Calculated properties

NaBaCu2Sb2 in P-3m1, spin-orbit: if heavy | Ziman's formula (on r²SCAN's electron-phonon coupling, with PBEsol's spin-orbit correction) | (1/ρ)(dρ/dT) of the phonon-limited resistivity at room temperature in r2SCAN with any SOC correction: 0.349 % per K
tetragonal Tc2Re3Mo3Zr4 in P4/mmm, #123 | Ziman's formula (on r²SCAN's electron-phonon coupling, with PBEsol's spin-orbit correction) | (1/ρ)(dρ/dT) of the phonon-limited resistivity at room temperature in r2SCAN with any SOC correction: 0.368 % per K